First-principles data

ωB97X-D3(BJ) run on gaseous As(OH)2⁺, singlet, cation of: dihydroxoarsenic finished: Hirshfeld charge on the As atom = 0.87 e, least positive Hirshfeld charge on one hydroxo ligand = 0.05 e, most positive Hirshfeld charge on one hydroxo ligand = 0.08 e
r2SCAN+rVV10//rev-vdW-DF2 run on NH2NH adsorbed on Ru(0001) precovered with 0.6 cymene per nm², 1.59 nm² cell, cymene: p-cymene (remark: the same calculation in rev-vdW-DF2 missed its lab check on clean surfaces) finished: formation energy (against NH3(g) and H2(g)) = 0.23 eV
B2GP-PLYP-D3(BJ)//ωB97X-D3(BJ) run on gas-phase dissociation InMe(NEtMe) → InMe + NEtMe (remark: not checked against measurements) finished: bond dissociation energy at 0 K = 1.07 eV
hybrid DFT (HSE06) run on baddeleyite-type HfO2, titanium–vacancy defect pair (Ti_Hf–v_O), charge -1, spin 1/2, on the O site with 3 Hf at a mean 2.08 Å, about C1 symmetry, nucleus: O with 2 Hf at 2.02 to 2.09 Å and 1 Ti at 2.04 Å, 2.04 Å from the atom with the most spin finished: principal ¹⁷O hyperfine value (smallest in size) = 3.28 MHz, principal ¹⁷O hyperfine value (middle in size) = 7.40 MHz, principal ¹⁷O hyperfine value (largest in size) = 8.18 MHz, core-polarization part of the isotropic ¹⁷O hyperfine coupling = -0.52 MHz
DFT (r2SCAN) run on AlN (wurtzite), Be content 4.17% and Ge content 4.17% of cation sites, σ = 0, monodomain, single SQS configuration, Al44Be2Ge2N48 (remark: the same calculation in r2SCAN+rVV10 missed its lab check) finished: piezoelectric constant d33 = 4.6 pm/V, piezoelectric constant d31 = -1.9 pm/V, piezoelectric constant d15 = -2.2 pm/V, piezoelectric constant d33,f of a clamped film (along c) = 3.63 pm/V
rev-vdW-DF2 run on the reaction ZrCl3* → ZrCl2* + Cl* on Si-terminated ZrSi2(021) (axes c < a < b) finished: Zr-Cl distance in the transition state (breaking bond) = 3.36 Å, magnitude of the transition state's imaginary frequency (rigid slab) = 128 cm-1, net Bader charge on the adsorbate in the transition state = -0.19 e, zero-point correction to the forward barrier = -0.01 eV
hybrid DFT (HSE06) run on beta-Si3N4 (space group P63/m), P on Si's site next to interstitial H, net spin 0 μB at charge +2 and 1 μB at charge +1, in a metastable form at charge +1 (remark: one charge is never the lowest (negative U); the pair isn't bound at some charges) finished: mass-weighted displacement ΔQ between the charge states (+2/+1) = 2.16 amu^½ Å, largest displacement of an atom between the charge states (+2/+1) = 0.23 Å
RPBE//rev-vdW-DF2 run on loss of one H atom from adsorbed CHCHCHCH(C)O to the Mo(111) surface, leaving CHCCHCH(C)O* and H* finished: activation barrier from the adsorbed reactant = 0.88 eV
ωB97X-D3(BJ) run on gas-phase reaction Ru(C2H5)Cp(CO)2 + HOSiH2OSiH2OH → Ru(OSiH2OSiH2OH)Cp(CO)2 + C2H6, second reactant: a molecular model of a pair of neighbouring silanols; surface modeled: silica finished: Ru-O distance (new bond in the first product) = 2.07 Å, Ru-O Mayer bond order (new bond in the first product) = 0.59, Hirshfeld charge on the Ru in the first product = 0.40 e, H-C distance (new bond in the second product) = 1.10 Å, H-C Mayer bond order (new bond in the second product) = 0.98
PBE0-D3(BJ) run on gaseous AlBrCl2 finished: Al-Br distance (centre to ligand) = 2.22 Å, Al-Cl distance (centre to ligand) = 2.07 Å, intrinsic atomic orbital charge on the central Al = 0.97 e, Bader charge on the central Al = 2.37 e
transition-state theory on RPBE//r2SCAN+rVV10 run on Si(111), with one H on each top Si atom, etch step (*Si)GeCl3 + HF(g) → *SiH + GeCl3F(g) (HF breaking the last Ge-Si back bond), 1.15 nm² cell (remark: r2SCAN+rVV10 missed its lab check on barriers) finished: log10 of the rate of crossing the barrier in s⁻¹ (from the gas at 1 Torr, per free site, 25 °C) = -33.9, log10 of the rate of crossing the barrier in s⁻¹ (from the gas at 1 Torr, per free site, 250 °C) = -18.1, log10 of the rate of crossing the barrier in s⁻¹ (from the gas at 1 Torr, per free site, 600 °C) = -9.6
DFT (r2SCAN) run on substitutional N at the O site in low-density amorphous InGaZnO4 (ρ = 5.24 g/cm³), where the host O had bonds of 1.82 Å to Ga, 1.90 Å to Zn and 2.11 Å to In (remark: a learned potential made the glass; not checked against measurements, and a related check on crystals missed; one site in one model; includes a lasting rearrangement of the glass) finished: transition level above valence band (+1/-1) = 0.53 eV